Simulation summary

r2SCAN run on Pd₄Ag₄Au₅ [No. 87] finished: Pd-4d N(E_F) per eV per Pd atom = 0.38, Ag-4d N(E_F) per eV per Ag atom = 0.054, Au-5d N(E_F) per eV per Au atom = 0.065